First-principles data

According to HISS, N_O with added F near the a-HfO$_{2}$/a-In$_{2}$O$_{3}$ interface (5.5 Å into the amorphous In2O3 from interface 1) (remark: one site in one model; a metastable level in HSE06; includes a wider rearrangement of the stack; an unsure charge correction; its depth differs with its charge; the same calculation in HSE06 missed its lab check) has an E(+5/+4) − E$_{V}$, with E$_{V}$ of amorphous In$_{2}$O$_{3}$ of 1.53 eV.